Compound, Method, Remark, Activation barrier relative to the adsorbed reactant [eV]
"cleavage of fluorine from surface-bound AlHF, with AlH and F both staying adsorbed, on NiAl(100) terminated by aluminum", rev-vdW-DF2, this method missed its lab check, 0.46